First-principles data

Task: estimate the PBEsol result for NbSnO4 (No. 65).
Answer: electronic density of states near the Fermi level (within about 0.2 eV) 0.262 states/eV per atom

Q: What does LDA give for ZrTiGe2 (Pmma) (+4.5% shear strain between [010] and [001])?
A: The electronic density of states near the Fermi level (within about 0.2 eV) is 0.491 states/eV per atom.

Q: What does r²SCAN give for CuAl3 (No. 12)?
A: The electronic density of states near the Fermi level (within about 0.2 eV) is 0.333 states/eV per atom, the mean Fermi speed is 11.44 10⁵ m/s, the Hill shear modulus is 45.67 GPa, the E_VRH is 119.7 GPa, the VRH Poisson's ratio is 0.310 and the longitudinal acoustic velocity (polycrystalline average) is 6.372 km/s.

Q: What does PBE give for tetragonal BaNi2As2 (I4/mmm)?
A: The electronic density of states near the Fermi level (within about 0.2 eV) is 0.784 states/eV per atom.

Q: What does LAK give for Ru3Pt (No. 221)?
A: The electronic density of states near the Fermi level (within about 0.2 eV) is 1.018 states/eV per atom and the mean Fermi speed is 5.991 10⁵ m/s.

Task: estimate the LAK result for Ge2SiC (No. 8).
Answer: electronic density of states near the Fermi level (within about 0.2 eV) 0.115 states/eV per atom

Q: What does PBE+rVV10L give for Pb3SiGe4 (No. 156)?
A: The electronic density of states near the Fermi level (within about 0.2 eV) is 0.153 states/eV per atom.

Task: estimate the LDA+SOC result for WCu (No. 221).
Answer: electronic density of states near the Fermi level (within about 0.2 eV) 1.050 states/eV per atom and mean Fermi speed 3.858 10⁵ m/s

Q: What does PBEsol give for B27 titanium monosilicide (-1% uniaxial deformation along [010])?
A: The electronic density of states near the Fermi level (within about 0.2 eV) is 0.310 states/eV per atom, the strain energy Es is 1.082 meV atom⁻¹ and the axial stress under uniaxial loading (tensile positive) is -2.212 GPa.

Task: estimate the LAK result for divanadium pentoxide (No. 139).
Answer: electronic density of states near the Fermi level (within about 0.2 eV) 0.227 states/eV per atom

Q: What does r²SCAN give for CePd2Ga2 (No. 129) (biaxially strained by +1.5% in the (110) plane) (remark: doubtful: the average over energy may be far from the value at the Fermi level itself, and can even change the other way)?
A: The electronic density of states near the Fermi level (within about 0.2 eV) is 1.649 states/eV per atom.

Task: estimate the vdW-DF-cx result for Sr2Zr2Se3Te3 (Amm2) (on the lattice of Ba2Zr2Se3Te3).
Answer: electronic density of states near the Fermi level (within about 0.2 eV) 0.233 states/eV per atom

Task: estimate the PBE result for W6PtPd (No. 123).
Answer: electronic density of states near the Fermi level (within about 0.2 eV) 0.806 states/eV per atom

Task: estimate the PBEsol result for B2 TiPd (Pm-3m).
Answer: electronic density of states near the Fermi level (within about 0.2 eV) 1.536 states/eV per atom and mean Fermi speed 3.614 10⁵ m/s

Q: What does PBEsol give for WTiGe2 (No. 25) (-0.75% uniaxial deformation along [001])?
A: The electronic density of states near the Fermi level (within about 0.2 eV) is 0.406 states/eV per atom, the mean Fermi speed is 5.878 10⁵ m/s, the strain energy Es is 0.424 meV atom⁻¹ and the axial stress under uniaxial loading (tensile positive) is -1.277 GPa.

Q: What does PBEsol give for CaHfAg2Sn4 (No. 123) (uniaxial [110] strain of -1.5%, laterally clamped)?
A: The electronic density of states near the Fermi level (within about 0.2 eV) is 0.416 states/eV per atom, the strain energy Es is 2.129 meV atom⁻¹ and the axial stress under uniaxial loading (tensile positive) is -1.951 GPa.